Sc6C2OS3 (C2/m) | DFT-r2SCAN | average interband ε₂ between 800 and 2500 nm: 1.9
Zr8ZnC4 (I4/m) | DFT-r2SCAN | average interband ε₂ between 800 and 2500 nm: 32
Ti4CoRh (P4/mmm) | DFT-r2SCAN | average interband ε₂ between 800 and 2500 nm: 40
YNi2Al5 (I4/mmm) | DFT-r2SCAN | average interband ε₂ between 800 and 2500 nm: 26
Hf2CoP (P21/m) | DFT-r2SCAN | average interband ε₂ between 800 and 2500 nm: 32
ZrPtGa (P-62m) | DFT-r2SCAN | average interband ε₂ between 800 and 2500 nm: 18
Hf3Pd12Al (P4/mmm) | DFT-r2SCAN | average interband ε₂ between 800 and 2500 nm: 16
Mn3Ru4Ga (Pmmm) | DFT-r2SCAN | average interband ε₂ between 800 and 2500 nm: 56
Sc8AsTe4Se3 (R-3m) | DFT-r2SCAN | average interband ε₂ between 800 and 2500 nm: 15
BaRhIrB2 (I-4m2) | DFT-r2SCAN | average interband ε₂ between 800 and 2500 nm: 16
Zr2N (I41/amd) | DFT-r2SCAN | average interband ε₂ between 800 and 2500 nm: 33
Ti4Ni2P3 (Amm2) | DFT-r2SCAN | average interband ε₂ between 800 and 2500 nm: 41
Pt2Ag8Au (C2/m) | DFT-r2SCAN | average interband ε₂ between 800 and 2500 nm: 29
Pd3RhSe8 (R-3m) | r2SCAN+rVV10 | average interband ε₂ between 800 and 2500 nm: 21
Fe2Rh (P4/mmm) | DFT-r2SCAN | average interband ε₂ between 800 and 2500 nm: 37
Y2CuAg (P4/mmm) | DFT-r2SCAN | average interband ε₂ between 800 and 2500 nm: 29